First-principles data

Crystal	Symmetry	System	Method	Remark	Result
a 4-atom Nb cluster on Ta(110)	-	lowest flat-lying form	r²SCAN+rVV10	-	d$_{min}$(Nb-Nb) in the cluster 2.67 Å; distance to the nearest surface Ta atom 2.64 Å; cluster net charge from Bader analysis -0.24 e; net Hirshfeld spin moment of the cluster 0.0 μB; cluster–support adhesion energy, E$_{adh}$ (gas-phase cluster fixed in the adsorbed geometry as reference, positive for binding) 16.07 eV
zinc blende GaP	#216	Rh$_\text{Ga}$ defect, total spin moment of 3 μB in the -1 charge state and 2 μB in the -2 charge state	DFT-HSE06	-	mass-weighted atomic displacement between the relaxed -1 and -2 charge states 2.39 amu^½ Å; maximum atomic displacement between charge states -1 and -2 0.14 Å
amorphous indium zinc oxide with an atomic In:Zn ratio of 1:3	-	Zn atom (bonded to 4 O; 3.99 Å from the defect) (the higher in coupling of 2 such) at an O vacancy with one H 3.9 Å away (charge -1; as H on metal; the missing O was bonded to 1 In and 3 Zn; the metals nearest to the vacant site are Zn at 1.5 Å, Zn at 1.7 Å, Zn at 1.8 Å, Zn at 2.6 Å and Zn at 2.9 Å)	DFT-r2SCAN	such values missed their lab check; a learned potential made the glass; metals trap two of the electrons, and in HSE06 such forms are almost never as stable as charge +1	⁶⁷Zn quadrupolar coupling constant C_Q -18.6 MHz; electric field gradient asymmetry parameter 0.45
reaction of gaseous HfI$_{4}$ with 4 SiH$_{2}$Cl$_{2}$(g) to give solid HfSi$_{2}$, 2 SiI$_{2}$(g) and 8 HCl(g)	-	-	RPBE//rev-vdW-DF2	this method missed its lab check, putting depositions too far uphill	electronic reaction energy ΔE$_{r}$ 9.01 eV; Gibbs free energy change at 200 °C for gaseous reactants and products each at 1 bar 5.70 eV; Gibbs free energy change at 300 °C for gaseous reactants and products each at 1 bar 5.06 eV; Gibbs free energy change at 400 °C for gaseous reactants and products each at 1 bar 4.41 eV
CH$_{3}$CH$_{2}$CH$_{2}$* → CH$_{3}$CHCH$_{2}$* + H* on Co/Si-terminated CoSi$_{2}$(110)	-	-	RPBE//rev-vdW-DF2	-	energy barrier for the surface reaction from the adsorbed initial state 0.78 eV
polar o-ZrO$_{2}$ with 6.25% of the cations replaced by Sn	-	film orientation (001), +2% biaxial strain, Zr$_{30}$Sn$_{2}$O$_{64}$ simulation cell, one quasi-random structure	DFT-PBEsol	not checked against measurements	cell length a 5.368 Å; lattice constant b 5.149 Å; c lattice parameter 5.021 Å
cubic GaAs	-	C$_\text{As}$–V$_\text{Ga}$ pair, total magnetic moment 1 μB for q = -1 and 2 μB for q = -2, metastable configuration at q = -1	DFT-HSE06	may be a broken-symmetry spin state; the pair isn't bound at some charges	(1−/2−) level relative to the valence band maximum 0.35 eV; (1−/2−) level's depth below the conduction band minimum 1.00 eV
unfunctionalized TiC(100)	-	ordered monolayer of the amine C12H27N (R-NH2 → RNH2*, R = dodecyl), grafting density 3.57 molecules/nm², 1 per simulation cell	optB88-vdW on rev-vdW-DF2 geometries	not checked against measurements	energy change per molecule on reaction of the gas with the uncoated surface (negative if energy is released) -2.25 eV
cubic Y$_{2}$O$_{3}$	#206	Al$_\text{Y}$–F$_\text{O}$ pair, charge state -1, C1 symmetry	DFT-r2SCAN	the structure may be metastable in r2SCAN	⟨d(Al–O)⟩ over 3 O neighbors of the defect Al 1.835 Å; ⟨d(F–Y)⟩ over 2 Y neighbors of the defect F 2.269 Å; total spin moment m$_{spin}$ 0 μB
rhombohedral GaInZnO$_{4}$	#160	Pt$_\text{Ga}$ defect, ordered model, charge q = 0, spin moment 1 μ$_{B}$	r²SCAN + T-matrix	not checked against measurements; leaves out scattering by the defect's spin or reorientation; the real, disordered material conducts heat much less well	f$_{res}$,min from the phonon scattering phase shifts, sharp or broad resonance 1.7 THz
short-circuited W(110)/Pca2_1-Hf$_{0.5}$Zr$_{0.5}$O$_{2}$(001)/W(110) heterostructure	-	film of 8 cation layers, cation-ordered alloy, lattice-matched bcc W, sharp interfaces and a single domain, cubic fluorite as the P = 0 reference, upward polarization, one extra O atom between bottom-counted cation planes 4 and 5, areal density (1/79) Å⁻², no net charge in the cell, plane numbering starting at the interface P points away from	r²SCAN+rVV10	not checked against measurements	average Bader charge of the cations in cation plane 7 2.66 e; average Bader charge of the cations in cation plane 8 2.28 e
bare W(110)	-	ordered monolayer of the alcohol C10H5F17O (R-OH → RO* + ½ H2, R = 1H,1H,2H,2H-perfluorodecyl), 2.83 molecules per nm², 1 per cell	optB88-vdW on rev-vdW-DF2 geometries	not checked against measurements; noisy by about 0.05 eV	WF of the uncoated surface 5.08 eV